Computed values

compound & symmetry & system & theory & remark & ⁷Li quadrupolar coupling constant C$_{Q}$ [MHz] \\
\hline
β-Ga$_{2}$O$_{3}$ & #12 & chlorine incorporated on the oxygen sublattice paired with lithium incorporated on the gallium sublattice, charge 0, spin 1/2, on the Ga site with 4 O at a mean 1.84 Å and the O site with 3 Ga at a mean 1.91 Å, about C1 symmetry, nucleus: Li with 3 O at 1.78 to 1.88 Å and 1 Cl at 2.27 Å, part of the defect, 1.88 Å from the atom with the most spin & r2SCAN on HSE06 geometries & the sign means little, as η is near 1 & -0.32 \\